Calculated properties

At the EAM (force field) level, Ti2TaAl in P4/mmm, #123 (remark: doubtful: it relaxed to a cell whose proportions differ from the given one's by over 8%) shows an average volume per atom of 18.0 Å³/atom.